Calculated properties

compound, system, functional, remark, result
vacant O site near the boundary between non-crystalline HfO2 and non-crystalline InGa3Zn2O8, "6.3 Å deep in the a-InGa3Zn2O8 layer measured from interface 1, bonded to 2 Ga and 1 In", HISS, one site in one model; a nearby site is lower; a lower state of another sort isn't counted; a lower structure may be missing; the same calculation in HSE06 missed its lab check, (+2/0) charge transition level above the VBM of amorphous InGa3Zn2O8 2.48 eV
vacant O site near the boundary between non-crystalline Al2O3 and non-crystalline InGa3Zn2O8, "1.2 Å deep in the a-Al2O3 layer measured from interface 1, bonded to 2 Al and 1 Ga", r²SCAN, one site in one model; one charge is only metastable; a nearby site is lower; a lower state of another sort isn't counted; includes a wider rearrangement of the stack; not converged with the cell's size; a lower structure may be missing; the same calculation in HSE06 missed its lab check, (+2/+1) charge transition level above the VBM of amorphous InGa3Zn2O8 2.53 eV; (+2/0) charge transition level above the VBM of amorphous InGa3Zn2O8 2.17 eV